Calculated properties

antiperovskite Ti3TlN by RPA@r2SCAN => formation energy per atom -0.78 eV/atom